Calculated properties

compound  space group  system  method  result
Sc2In2GaN5  R3m  -  revPBE  mean electron effective mass 0.38 m_e
tetragonal LuScNiO₄ (lutetium scandium nickel oxide)  I4mm  -  DFT (PBEsol)  net magnetic moment 0.1 μB/atom
rhombohedral GaBSb₂  R3m  at 3 GPa  WC  density of states within about 0.2 eV of the Fermi level 0.043 states/eV per atom
VMoS₄ (vanadium molybdenum sulfide)  -  2D form, on the lattice of WMoS4  DFT (PBE)  mean distance to the nearest neighbour 2.377 Å; height between the outermost atoms 3.126 Å; mean distance from the V site to its 6 nearest neighbours 2.363 Å